Simulation summary

[r²SCAN+rVV10] clean tungsten (110) surface, reaction Hthd → thd* + H* (by O-H scission; Hthd = 2,2,6,6-tetramethyl-3,5-heptanedione (enol)), surface cell area 1.48 nm²: O-H distance at the transition state (a bond that the reaction breaks) = 1.23 Å, lower bound on the transition state's imaginary frequency = 1477 cm-1
[r²SCAN+rVV10] clean molybdenum (110) surface, reaction CF3COOH → C2OF3* + O* + H* (in which further bonds part too), surface cell area 1.12 nm²: O-H distance at the transition state (a bond that the reaction breaks) = 1.26 Å, lower bound on the transition state's imaginary frequency = 1406 cm-1, zero-point correction to the transition-state energy (relative to the separated reactants) = -0.22 eV
[r²SCAN+rVV10] bare Cu(111), reaction Hacac → acac* + H* (by O-H scission; Hacac = acetylacetone (enol)), 0.88 nm² cell: O-H distance at the transition state (a bond that the reaction breaks) = 1.39 Å, lower bound on the transition state's imaginary frequency = 1167 cm-1, zero-point correction to the transition-state energy (relative to the separated reactants) = -0.23 eV
[r²SCAN+rVV10] SrTiO₃(001) (tetragonal phase, TiO₂ termination, no adsorbates), etch step *OH + *OH → *O + H2O(g) (H2O forming from OH and a neighbouring OH; once the site has reacted with 2 HBr), 1.21 nm² supercell: O-H distance at the transition state (a bond that the reaction forms) = 1.10 Å, O-H distance at the transition state (a bond that the reaction breaks) = 1.40 Å, O-Sr distance at the transition state (a bond that the reaction breaks, shorter of two) = 2.92 Å, O-Sr distance at the transition state (a bond that the reaction breaks, longer of two) = 3.23 Å, O-Ti distance at the transition state (a bond that the reaction breaks, shorter of two) = 2.23 Å, O-Ti distance at the transition state (a bond that the reaction breaks, longer of two) = 2.36 Å
[r²SCAN+rVV10] clean α-Al₂O₃(0001), etch step *OH + *OH → *O + H2O(g) (H2O forming from OH and a neighbouring OH; once the site has reacted with 2 HF), 1.37 nm² supercell: O-H distance at the transition state (a bond that the reaction forms) = 0.99 Å, O-H distance at the transition state (a bond that the reaction breaks) = 1.99 Å, O-Al distance at the transition state (a bond that the reaction breaks, shortest of 3) = 1.98 Å, O-Al distance at the transition state (a bond that the reaction breaks, longest of 3) = 2.97 Å, lower bound on the transition state's imaginary frequency = 124 cm-1